GGA-PBE run on indium aluminum oxide InAlO3 [R32] (remark: without LO-TO splitting) finished: top zone-centre optical mode = 649 cm⁻¹